When a surface Al atom (bonded to 4 O, and to C of the adsorbate; 1.7 Å below the adsorbate-free surface's top heavy atom) beside intact adsorbed 1,3-dimethylimidazol-2-ylidene on Al$_2$O$_3$ (amorphous, 7.2 surface OH per nm²) (adsorption density 0.90 nm⁻²) is calculated with r2SCAN ΔSCF on r2SCAN+rVV10 geometries (remark: one small patch, and a learned potential made the glass; the surface is metastable, as it has a lower form), the Al 2p3/2 core-level shift with respect to the substrate line is 0.38 eV, the Al 2p3/2 CLS in the initial-state approximation, relative to the substrate peak is 0.41 eV and the core-hole screening contribution to the Al 2p3/2 BE shift relative to the substrate signal is -0.03 eV.